Simulation summary

formula & symmetry & method & result \\
\hline
SmZnGe & #194 & GGA-PBE & ρ 7.47 g/cm^3; formation energy ΔE_cp relative to the most competing phases -67 meV per atom; density of states at the Fermi energy 0.25 per eV per atom \\
CuF3 & #148 & r2SCAN+rVV10 & ρ 4.23 g/cm^3; formation energy ΔE_cp relative to the most competing phases 60 meV per atom; atomization energy per atom 3.34 eV/atom \\
Mn3Fe9B2P4 & #189 & GGA-PBE & ρ 7.02 g/cm^3; formation energy ΔE_cp relative to the most competing phases 32 meV per atom; atomization energy per atom 5.01 eV/atom; density of states at the Fermi energy 0.49 per eV per atom \\
TiMo8Pt & P4mm & GGA-PBE & ρ 10.61 g/cm^3; formation energy ΔE_cp relative to the most competing phases 75 meV per atom; atomization energy per atom 6.24 eV/atom; density of states at the Fermi energy 0.65 per eV per atom \\